ωB97M-V//ωB97X-D3(BJ) run on gaseous MoHCl3, name: trichlorohydridomolybdenum finished: Mo 4d character of the excess-electron orbital in the relaxed anion = 67 %, Cl 3p character of the excess-electron orbital in the relaxed anion = 28 %, r_rms (added-electron orbital, anion at its optimized geometry) = 1.7 Å
ωB97M-V//ωB97X-D3(BJ) run on gaseous Mo(CF3)Cl5, name: pentachloro(trifluoromethyl)molybdenum finished: Mo 4d character of the excess-electron orbital in the relaxed anion = 63 %, Cl 3p character of the excess-electron orbital in the relaxed anion = 34 %, r_rms (added-electron orbital, anion at its optimized geometry) = 1.7 Å
ωB97M-V//ωB97X-D3(BJ) run on gaseous MoCl5, name: molybdenum pentachloride finished: Mo 4d character of the excess-electron orbital in the relaxed anion = 64 %, Cl 3p character of the excess-electron orbital in the relaxed anion = 33 %, r_rms (added-electron orbital, anion at its optimized geometry) = 1.7 Å
ωB97M-V//ωB97X-D3(BJ) run on gaseous MoF3Cl3, name: trichlorotrifluoromolybdenum finished: Mo 4d character of the excess-electron orbital in the relaxed anion = 58 %, Cl 3p character of the excess-electron orbital in the relaxed anion = 30 %, F 2p character of the excess-electron orbital in the relaxed anion = 8 %, proportion of the additional electron's orbital in the relaxed negative ion not described by the free atoms' occupied shells = 4 %, r_rms (added-electron orbital, anion at its optimized geometry) = 1.7 Å
ωB97M-V//ωB97X-D3(BJ) run on gaseous MoSF4, name: tetrafluorosulfidomolybdenum finished: Mo 4d character of the excess-electron orbital in the relaxed anion = 70 %, F 2p character of the excess-electron orbital in the relaxed anion = 24 %, proportion of the additional electron's orbital in the relaxed negative ion not described by the free atoms' occupied shells = 6 %, r_rms (added-electron orbital, anion at its optimized geometry) = 1.3 Å
ωB97M-V//ωB97X-D3(BJ) run on gaseous MoO2Cl(NEtMe), name: chloro(ethylmethylamido)dioxomolybdenum finished: Mo 4d character of the excess-electron orbital in the relaxed anion = 63 %, O 2p character of the excess-electron orbital in the relaxed anion = 18 %, Cl 3p character of the excess-electron orbital in the relaxed anion = 8 %, proportion of the additional electron's orbital in the relaxed negative ion not described by the free atoms' occupied shells = 5 %, r_rms (added-electron orbital, anion at its optimized geometry) = 1.6 Å
ωB97M-V//ωB97X-D3(BJ) run on gaseous MoCl2(CO)3, name: tricarbonyldichloromolybdenum finished: Mo 4d character of the excess-electron orbital in the relaxed anion = 54 %, Cl 3p character of the excess-electron orbital in the relaxed anion = 19 %, O 2p character of the excess-electron orbital in the relaxed anion = 12 %, C 2p character of the excess-electron orbital in the relaxed anion = 10 %, r_rms (added-electron orbital, anion at its optimized geometry) = 1.9 Å
ωB97M-V//ωB97X-D3(BJ) run on gaseous Mo(CO)2, name: dicarbonylmolybdenum finished: Mo 4d character of the excess-electron orbital in the relaxed anion = 77 %, O 2p character of the excess-electron orbital in the relaxed anion = 11 %, C 2p character of the excess-electron orbital in the relaxed anion = 11 %, r_rms (added-electron orbital, anion at its optimized geometry) = 1.6 Å
ωB97M-V//ωB97X-D3(BJ) run on gaseous MoCl3(OiPr), name: trichloro(isopropoxo)molybdenum finished: Mo 4d character of the excess-electron orbital in the relaxed anion = 68 %, Cl 3p character of the excess-electron orbital in the relaxed anion = 21 %, O 2p character of the excess-electron orbital in the relaxed anion = 5 %, proportion of the additional electron's orbital in the relaxed negative ion not described by the free atoms' occupied shells = 4 %, r_rms (added-electron orbital, anion at its optimized geometry) = 1.6 Å
ωB97M-V//ωB97X-D3(BJ) run on gaseous MoO2EtCl, name: chloro(ethyl)dioxomolybdenum finished: Mo 4d character of the excess-electron orbital in the relaxed anion = 66 %, O 2p character of the excess-electron orbital in the relaxed anion = 16 %, Cl 3p character of the excess-electron orbital in the relaxed anion = 8 %, proportion of the additional electron's orbital in the relaxed negative ion not described by the free atoms' occupied shells = 4 %, r_rms (added-electron orbital, anion at its optimized geometry) = 1.6 Å
ωB97M-V//ωB97X-D3(BJ) run on gaseous Mo(C4H6), name: (butadiene)molybdenum (remark: a ground state's spin is unsure) finished: Mo 4d character of the excess-electron orbital in the relaxed anion = 48 %, Mo 5s character of the excess-electron orbital in the relaxed anion = 20 %, C 2p character of the excess-electron orbital in the relaxed anion = 18 %, proportion of the additional electron's orbital in the relaxed negative ion not described by the free atoms' occupied shells = 11 %, r_rms (added-electron orbital, anion at its optimized geometry) = 2.1 Å
ωB97M-V//ωB97X-D3(BJ) run on gaseous MoH2F4, name: tetrafluorodihydridomolybdenum finished: Mo 4d character of the excess-electron orbital in the relaxed anion = 75 %, F 2p character of the excess-electron orbital in the relaxed anion = 20 %, proportion of the additional electron's orbital in the relaxed negative ion not described by the free atoms' occupied shells = 5 %, r_rms (added-electron orbital, anion at its optimized geometry) = 1.2 Å
ωB97M-V//ωB97X-D3(BJ) run on gaseous MoBr2(CO)2, name: dibromodicarbonylmolybdenum finished: Mo 4d character of the excess-electron orbital in the relaxed anion = 48 %, O 2p character of the excess-electron orbital in the relaxed anion = 17 %, Br 4p character of the excess-electron orbital in the relaxed anion = 17 %, C 2p character of the excess-electron orbital in the relaxed anion = 14 %, r_rms (added-electron orbital, anion at its optimized geometry) = 2.0 Å
ωB97M-V//ωB97X-D3(BJ) run on gaseous MoCp(OH), name: (cyclopentadienyl)(hydroxo)molybdenum finished: Mo 4d character of the excess-electron orbital in the relaxed anion = 54 %, Mo 5s character of the excess-electron orbital in the relaxed anion = 38 %, r_rms (added-electron orbital, anion at its optimized geometry) = 1.9 Å
ωB97M-V//ωB97X-D3(BJ) run on gaseous MoEtCl3, name: trichloro(ethyl)molybdenum finished: Mo 4d character of the excess-electron orbital in the relaxed anion = 69 %, Cl 3p character of the excess-electron orbital in the relaxed anion = 26 %, r_rms (added-electron orbital, anion at its optimized geometry) = 1.7 Å
ωB97M-V//ωB97X-D3(BJ) run on gaseous Mo(allyl)2, name: bis(allyl)molybdenum (remark: a ground state's spin is unsure) finished: Mo 4d character of the excess-electron orbital in the relaxed anion = 56 %, C 2p character of the excess-electron orbital in the relaxed anion = 32 %, Mo 5s character of the excess-electron orbital in the relaxed anion = 7 %, r_rms (added-electron orbital, anion at its optimized geometry) = 1.9 Å
ωB97M-V//ωB97X-D3(BJ) run on gaseous MoF5Cl, name: chloropentafluoromolybdenum finished: Mo 4d character of the excess-electron orbital in the relaxed anion = 61 %, F 2p character of the excess-electron orbital in the relaxed anion = 23 %, Cl 3p character of the excess-electron orbital in the relaxed anion = 10 %, proportion of the additional electron's orbital in the relaxed negative ion not described by the free atoms' occupied shells = 6 %, r_rms (added-electron orbital, anion at its optimized geometry) = 1.4 Å
ωB97M-V//ωB97X-D3(BJ) run on gaseous MoCl4(OEt), name: tetrachloro(ethoxo)molybdenum finished: Mo 4d character of the excess-electron orbital in the relaxed anion = 66 %, Cl 3p character of the excess-electron orbital in the relaxed anion = 22 %, O 2p character of the excess-electron orbital in the relaxed anion = 6 %, proportion of the additional electron's orbital in the relaxed negative ion not described by the free atoms' occupied shells = 4 %, r_rms (added-electron orbital, anion at its optimized geometry) = 1.6 Å
ωB97M-V//ωB97X-D3(BJ) run on gaseous MoF3Cl2, name: dichlorotrifluoromolybdenum finished: Mo 4d character of the excess-electron orbital in the relaxed anion = 66 %, F 2p character of the excess-electron orbital in the relaxed anion = 18 %, Cl 3p character of the excess-electron orbital in the relaxed anion = 10 %, proportion of the additional electron's orbital in the relaxed negative ion not described by the free atoms' occupied shells = 5 %, r_rms (added-electron orbital, anion at its optimized geometry) = 1.4 Å
ωB97M-V//ωB97X-D3(BJ) run on gaseous MoCl2Br, name: bromodichloromolybdenum finished: Mo 4d character of the excess-electron orbital in the relaxed anion = 64 %, Cl 3p character of the excess-electron orbital in the relaxed anion = 20 %, Br 4p character of the excess-electron orbital in the relaxed anion = 11 %, proportion of the additional electron's orbital in the relaxed negative ion not described by the free atoms' occupied shells = 4 %, r_rms (added-electron orbital, anion at its optimized geometry) = 1.8 Å
ωB97M-V//ωB97X-D3(BJ) run on gaseous MoCl2(PMe3), name: dichloro(trimethylphosphine)molybdenum (remark: a ground state's spin is unsure) finished: Mo 4d character of the excess-electron orbital in the relaxed anion = 52 %, Cl 3p character of the excess-electron orbital in the relaxed anion = 17 %, Mo 5s character of the excess-electron orbital in the relaxed anion = 16 %, proportion of the additional electron's orbital in the relaxed negative ion not described by the free atoms' occupied shells = 9 %, r_rms (added-electron orbital, anion at its optimized geometry) = 2.0 Å
ωB97M-V//ωB97X-D3(BJ) run on gaseous MoMe(CO)2, name: dicarbonyl(methyl)molybdenum (remark: a ground state's spin is unsure) finished: Mo 4d character of the excess-electron orbital in the relaxed anion = 56 %, O 2p character of the excess-electron orbital in the relaxed anion = 22 %, C 2p character of the excess-electron orbital in the relaxed anion = 19 %, r_rms (added-electron orbital, anion at its optimized geometry) = 1.7 Å
ωB97M-V//ωB97X-D3(BJ) run on gaseous MoCl3(NCMe), name: (acetonitrile)trichloromolybdenum finished: Mo 4d character of the excess-electron orbital in the relaxed anion = 68 %, Cl 3p character of the excess-electron orbital in the relaxed anion = 26 %, r_rms (added-electron orbital, anion at its optimized geometry) = 1.8 Å
ωB97M-V//ωB97X-D3(BJ) run on gaseous MoBr5, name: molybdenum pentabromide finished: Mo 4d character of the excess-electron orbital in the relaxed anion = 64 %, Br 4p character of the excess-electron orbital in the relaxed anion = 34 %, r_rms (added-electron orbital, anion at its optimized geometry) = 1.8 Å